compound	space group	method	mh* (harmonic average over directions) [mₑ]
C4H6N2Se3	P21/c	DFT-LDA	4.118